1. Bi2TiO5 [Cm], (510) surface: r2SCAN surface energy per unit area 0.8 J m⁻²
2. AlTi7N8(1 0 0) surface [Fm-3m, #225]: r2SCAN Ead of H using r²SCAN -0.26 eV, energy of adsorption of OH (r²SCAN meta-GGA) -1.37 eV, ΔE(H*) − ΔE(OH*) computed with r2SCAN 1.11 eV
3. CaWN2 [P63/mmc], (10-11) surface: r2SCAN+rVV10 surface energy per unit area 2.6 J m⁻²
4. VO2(OH) [P21/c, #14]: r2SCAN+U+rVV10 mass density 3.35 g/cm^3, ΔE vs. competing phases 24 meV atom⁻¹
5. TiVSb4 [P4/mcc, #124]: r2SCAN formation enthalpy -0.2 eV per atom
6. Ni3RhTe8 [R-3], (10-14) surface: r2SCAN surface energy per unit area 0.4 J m⁻²
7. tetragonal Sr2MgMoO6: r2SCAN net magnetization 0.0 μB/atom
8. Zr36Ni11SnN12 [Pmm2, #25]: r2SCAN calculated energy band gap 0.0 eV